DFT results

[r²SCAN+rVV10] triclinic Eu(H₂SO₄)₂(HSO₄)₂ (P1̄): site moments (Eu) = 6.77 μB
[r²SCAN+rVV10] CsNp2Cl6 (C2/m): site moments (Np) = 3.91 μB
[r²SCAN] K3La3PuO8 (R-3m): site moments (Pu) = 3.56 μB
[r²SCAN+U] monoclinic NaLiMoF₆ (C2/c): site moments (Mo) = 1.09 μB
[r²SCAN+U+rVV10] Cr3SBr7 (P3m1): site moments (Cr) = 2.86 μB, site moments (S) = -0.19 μB
[r²SCAN] orthorhombic Ce₂YN₃ (Immm): site moments (Ce) = 0.57 μB
[r²SCAN] tetragonal Eu₂Cu₆P₅ (I4/mmm): site moments (Eu) = 6.72 μB
[r²SCAN] triclinic CrNi₃Pd (P1̄): site moments (Pd) = 0.13 μB
[r²SCAN] rhombohedral Y₆NpO₁₂ (R3̄): site moments (Np) = 1.02 μB
[r²SCAN] tetragonal Ba₄SnBi (I4₁/amd): site moments (Ba) = 0.05 μB, site moments (Sn) = -0.04 μB
[r²SCAN] MnRuAs6 (C2/m): site moments (Mn) = 3.22 μB, site moments (Ru) = -0.08 μB
[r²SCAN+U] SrCoPuO6 (P-31c): site moments (Pu) = 1.31 μB, site moments (O) = -0.09 μB